DFT results

[WC] AsS2Sc3 (C2/m, monoclinic), Ge dopant on an As site, substitution level 1/5: density of states within about 0.4 eV of the Fermi level = 0.434 states/eV per atom
[mBEEF] Mg3Zr4 (P63/m, hexagonal): density of states within about 0.4 eV of the Fermi level = 0.843 states/eV per atom
[mTASK] CaSb4V3 (Fmmm, orthorhombic), Nb dopant on a vanadium site (site 1 of 2), substitution level 1/12: density of states within about 0.4 eV of the Fermi level = 0.682 states/eV per atom
[rev-vdW-DF2] AlV2 (I4/mmm, tetragonal), neutral B in an interstitial position, 27-atom supercell: density of states within about 0.4 eV of the Fermi level = 0.908 states/eV per atom
[r²SCAN] CoFe4Ga2 (R-3m, rhombohedral), Mn dopant on a Fe site (next to 3 Co, 7 Fe and 4 Ga), substitution level 1/16: density of states within about 0.4 eV of the Fermi level = 0.598 states/eV per atom, spin polarisation near the Fermi level = -40.85 %, net spin moment of the cell = 47.02 μB, largest spin moment on one atom = 3.454 μB
[HSE03] Hf2ZrNbN4 (Pmm2): density of states within about 0.4 eV of the Fermi level = 0.287 states/eV per atom
[r2SCAN+SOC] Ge3La3Sc2 (P63/mcm, hexagonal), neutral antisite Ge on the Sc sublattice, 32-atom supercell: density of states within about 0.4 eV of the Fermi level = 0.783 states/eV per atom
[SG4] nickel monosilicide (NiSi) (Pmmn, orthorhombic): density of states within about 0.4 eV of the Fermi level = 0.281 states/eV per atom
[rev-vdW-DF2] CdHgO2 (Pmmn): density of states within about 0.4 eV of the Fermi level = 0.328 states/eV per atom
[GGA-PBEsol] CrN5Ti4 (R-3m, rhombohedral), O dopant on a N site (site 3 of 3), dopant: O, 20%: density of states within about 0.4 eV of the Fermi level = 0.482 states/eV per atom, spin polarisation near the Fermi level = 9.66 %, net spin moment of the cell = 2.539 μB, largest spin moment on one atom = 2.133 μB
[vdW-DF2] Pt2ScY (P4/mmm, tetragonal): density of states within about 0.4 eV of the Fermi level = 0.635 states/eV per atom
[r2SCAN+rVV10] Hf2Ni2Pd2Sb4Ti (P1, triclinic), Cu dopant on a Ni site (site 1 of 2), substitution level 1/6: density of states within about 0.4 eV of the Fermi level = 0.388 states/eV per atom
[r2SCAN+D3(BJ)] Hf3S7TeZr (Pm, monoclinic), neutral interstitial S, 24-atom supercell (remark: doubtful: the average over energy may be far from the value at the Fermi level itself, and can even change the other way): density of states within about 0.4 eV of the Fermi level = 0.114 states/eV per atom
[vdW-DF3-opt1] IrTa7 (Pm-3, cubic), neutral O in an interstitial position, 32-atom supercell: density of states within about 0.4 eV of the Fermi level = 0.838 states/eV per atom
[HSEsol] Al3Cu3Ti2 (Pmmm, orthorhombic), neutral antisite Cu on the Ti sublattice, 32-atom supercell: density of states within about 0.4 eV of the Fermi level = 0.479 states/eV per atom
[r²SCAN] Mg8Pt2Bi3 (Cmmm), neutral Mg-on-Pt antisite, 26-atom cell: density of states within about 0.4 eV of the Fermi level = 0.337 states/eV per atom